DFT results

Within r2SCAN, TaMoAsP [Imm2] (on the lattice of TaNbAsP) is found to have an intrinsic resistivity at 300 K of 24 uOhm cm.